When P21/c ZrO2 (lattice-matched to the polar phase's (101) plane under +1% biaxial strain, in its own preferred orientation by energy) is calculated with r²SCAN+rVV10, the mean Born effective charge on Zr atoms is 5.33 e and the mean Born effective charge on O atoms is -2.67 e.
We ran rev-vdW-DF2 on the band of the Hf-O stretch of OH bonded to two Hf (mixed with the skeletal bend at Hf bonded to three Cl and three O; one mode per cell) at the reacting site after the step O-H* + HfCl4 → O-HfCl3* + HCl on hydroxylated (-111) surface of monoclinic HfO2 with 2.3 terminal OH/nm² and 2.3 bridging OH/nm² (simulation cell of 1.3 nm²) (remark: such values missed their lab check in r2SCAN+rVV10; the product may have lower forms; less sure, as it couples to atoms that were held) and found that its harmonic wavenumber is 421 cm-1.
We ran r2SCAN meta-GGA on an H atom (of a hydroxyl; nearest O at 0.984 and 1.99 Å; its O has Ga at 2.05 Å (which has 5 O), Zn at 2.12 Å (5 O), In at 2.22 Å (5 O)) at interstitial H (charge +1; as a hydroxyl; nearest metals Zn at 2.6 Å, Ga at 2.7 Å, Zn at 2.8 Å, Zn at 2.8 Å and In at 2.9 Å) in amorphous In-Ga-Zn oxide (In:Ga:Zn = 5:1:6) (remark: such values missed their lab check, which had only other elements; a learned potential made the glass) and found that its ²H quadrupolar coupling constant (C_Q) is 0.241 MHz and its electric field gradient asymmetry parameter is 0.03.
We ran rev-vdW-DF2 on conversion of surface-bound cyclo[CH(O)CHCHCHCH] to cyclo[CCHCH(O)CHCH] by O adatoms, with OH* as co-product, on Ru(10-11) (remark: not checked against measurements) and found that its reaction energy E_rxn, non-interacting separate adsorbates is 0.54 eV.
We ran rev-vdW-DF2 on the reaction Mo(OH)* + H* → Mo* + H2O* on Mo/Si-terminated tetragonal MoSi2(110) (remark: this method missed its lab check; the saddle is only one stage's, and another may be higher; DFT didn't follow the whole path) and found that its activation energy Ea (reference: reactants adsorbed separately) is 1.46 eV.
When a lone Ru adatom on pristine Si(100) (asymmetric dimers, p(2×2) periodicity) (including reactions with the surface) is calculated with r²SCAN+rVV10 (remark: this method missed its lab check; it reacts with the surface, and a lower structure may well be missing), the adatom binding energy Eb, free-atom reference (positive = bound) is 4.96 eV.
When the breaking of the germanium–germanium bond in GeH2(GeH3)-GeH3 (a molecular model of germanium) by the HF2⁻ anion with the NH4⁺ cation in water (microsolvated by 3 additional H2O, c(preassociated etchant) = 1 mol/L, direct path without an adduct) is calculated with PBE0-D3(BJ)/SMD//B3LYP-D4 (remark: this method missed its lab check; in ωB97M-V/SMD it lies below a neighboring minimum, so is no barrier from that side), the Gibbs free energy change at 25 °C from the isolated reactants to the third transition state (transfer of hydrogen) is 152.7 kJ/mol.
When an In atom (neighbours O at 2.06, 2.13, 2.19, 2.26 and 2.34 Å; nearest metal In at 3.04 Å; 2.49 Å from the defect) at an O vacancy (charge +1; the missing O was bonded to 4 In; nearest metals In at 1.9 Å, In at 2.3 Å, In at 2.5 Å, In at 2.7 Å and In at 3.6 Å) in amorphous InGaZnO_x (In/Ga/Zn molar ratio 2/1/1) is calculated with HSE06 on r²SCAN geometries (remark: a learned potential made the glass; this form is never the stable one in HSE06), the atomic s spin population ρs in the PAW sphere is 0.006 electrons, the p-electron spin moment of the atom within its PAW sphere is 0.005 electrons and the d contribution to the atomic spin moment inside the PAW sphere is 0.003 electrons.